Q: What does DFT (r2SCAN) give for the 12 non-hydroxyl O atoms (those within 4 Å of the defect) at interstitial H (charge -1; as a hydroxyl; nearest metals Zn at 2.3 Å, Zn at 2.5 Å, Zn at 2.5 Å, Zn at 2.5 Å and In at 2.8 Å) in amorphous In-Zn oxide (In:Zn = 1:5) (remark: not checked against measurements; a learned potential made the glass; it may ionize in a larger cell; metals trap two of the electrons, and in HSE06 such forms are almost never as stable as charge +1; includes a lasting rearrangement of the glass; without the cell's charged background, about 0.2 eV higher per unit of positive charge)?
A: The mean O 1s binding energy shift in the initial-state approximation, relative to the same atoms without the defect is -0.19 eV.

Q: What does DD-PBE0 on HSE06 geometries give for a Co_Si center in 3C-silicon carbide (3C polytype, charge -1, spin 2, about D2d symmetry, nucleus: C with 3 Si at 1.85 Å and 1 Co at 1.99 Å, 1.99 Å from the atom with the most spin, mean of 4 alike)?
A: The ¹³C Fermi contact term a is 7.71 MHz, the b(¹³C) (where A∥ = a + 2b) is 4.11 MHz and the local spin population from Voronoi analysis is 0.191 electrons.

Task: estimate the TASK result for an O vacancy near the interface of orthorhombic HfO2(100) on amorphous SiO2 (in orthorhombic HfO2, 0.3 Å from interface 1, at a mixed 2Hf/1Si coordinated site) (remark: one site in one model; includes a wider rearrangement of the stack; the same calculation in HSE06 missed its lab check).
Answer: defect effective U parameter centered on charge state +1 -2.00 eV and defect effective U parameter centered on charge state 0 2.29 eV

Task: estimate the DD-PBE0 on HSE06 geometries result for the In_Si–S_Si pair in silicon (charge 0, spin 1/2, about C3v symmetry, nucleus: Si with 4 Si at 2.35 to 2.36 Å, 5.86 Å from the atom with the most spin, mean of 3 alike) (remark: probably depends on the cell's size).
Answer: local spin population from Voronoi analysis 0.004 electrons

Task: estimate the ωB97M-V/C-PCM//B3LYP-D4 result for the solution-phase reaction NH2OH + SiF2(OH)(CH2SiH3) → SiH3(CH3) + SiF2(OH)(ONH2) (solvent: water) (in pure water, 1 M undissociated molecules, continuum solvation only) (remark: checked against only a few measurements).
Answer: Gibbs free energy of reaction at 25 °C -73.9 kJ mol⁻¹

Task: estimate the DD-PBE0 on HSE06 geometries result for Os on Ti's site in tetragonal SrTiO3 in I4/mcm (charge +3, spin 1/2, about C1 symmetry, nucleus: Os with 6 O at 1.82 to 1.89 Å, part of the defect and with the most spin) (remark: transition-metal guests' couplings missed their lab check; some of the distortion may be the host's own; the orbital term is left out, and may be large; the isotropic part lacks core polarization).
Answer: b(¹⁸⁹Os) (with A∥ = a + 2b) -74.2 MHz

Q: What does HSE06-D3(BJ)//r2SCAN+rVV10 give for the reaction OH* + tBuOH → OtBu* + H2O (surface group's replacement) on bixbyite-structure In2O3(111) surface hydroxylated with 3.4 bridge-bonded OH per nm² (cell cross-section 1.78 nm² parallel to the surface) (remark: not checked against measurements; the product isn't quite the equation's)?
A: The E(separated products) − E(separated reactants) is -0.40 eV, the E_rxn with the gaseous product still adsorbed, relative to the separated reactants is -1.06 eV and the energy required to desorb the gaseous product is 0.66 eV.

Q: What does RPBE//r2SCAN+rVV10 give for the reaction O-H* + ReF6 → O-ReF5* + HF (first ligand exchange) on hydroxylated α-cristobalite SiO2(101) with 4.9 single silanols per nm² (cell cross-section 1.63 nm² parallel to the surface) (remark: r2SCAN+rVV10 missed its lab check on barriers)?
A: The barrier height referenced to the adsorbed state is 1.17 eV, the transition-state energy relative to the separated reactants is 1.40 eV, the Eb,rev referenced to the adsorbed products is 0.71 eV and the overall kinetic barrier for reaction and desorption (largest cumulative climb between any state and a later one) is 1.40 eV.

Q: What does DFT (PBEsol) give for the band of the Mo-O stretch of O bonded to Mo (the higher in wavenumber of 2 such; one mode per cell) at the reacting site after the step S-H* + MoO2Cl2 → S-MoO2Cl* + HCl on Ge(100)-(2×1) surface made up of H–Ge–Ge–SH dimers with all SH groups on one side of the row (cell covering 1.3 square nanometres) (remark: the product may have lower forms)?
A: The average length of the stretching bonds is 1.687 Å.

Q: What does hybrid DFT (HSE06) give for Mg on Ga's site with added H near the interface of amorphous SiO2 on amorphous InGaZnO4 (2.7 Å into the amorphous InGaZnO4 from interface 1) (remark: one site in one model; a metastable level; involves a charge at which the stack's own anions bond to each other; this method missed its lab check)?
A: The defect level (+2/+1) above EV of a-InGaZnO4 is 1.14 eV.

Task: estimate the HISS result for an O vacancy with added 2 H near the interface of SiO2 on Si(001) (model 2) (within non-crystalline SiO2, 1.4 Å from interface no. 1) (remark: one site in one model; shallow levels aren't counted).
Answer: thermodynamically stable charge state across the entire band gap of Si 0.00 e

Task: estimate the r2SCAN+rVV10 result for a C atom (in C2H5; bonded to 3 H and C; one of 2 alike) of reacted AlEt3 (split into C2H5Al (on Pd) and 2 × C2H5 (on Pd)) on Pd(111) (clean surface) (θ = 0.95 nm⁻²) (remark: other products may be lower).
Answer: length of the shortest carbon–hydrogen bond 1.09 Å, largest bonded C–H distance 1.10 Å, internuclear distance of the carbon-carbon bond 1.51 Å and z coordinate relative to the highest non-hydrogen atom of the slab without adsorbate 2.8 Å